WCrS2Se2 (No. 156), neutral antisite chromium on the tungsten sublattice (Cr_W), 24-site supercell, all Δμ = 0 relative to the elemental phases
functional: DFT-LDA
remark: doubtful: it includes the strain energy of another functional's geometry
ΔE_f: 0.45 eV

Mg3Zn2O5 (No. 71), (001)-oriented surface, 7.5 Å thick layer
functional: DFT (PBEsol)
E_vac − E_CBM: 3.16 eV

Ba3NiTa2O9 (No. 164)
functional: r2SCANh
calculated widest band gap in the vicinity of the Fermi level: 4.355 eV
calculated energy separation between the highest filled and lowest empty states: 4.355 eV
maximum site-projected spin moment: 1.734 Bohr magnetons

HfCoNiSi2 (No. 129), (100)-oriented surface, 3.7 Å thick layer
functional: r2SCAN meta-GGA
average distance from each atom to its closest neighbor: 2.265 Å
height difference between the highest and lowest nuclei in the film: 2.668 Å
shortest interatomic distance d_min: 2.185 Å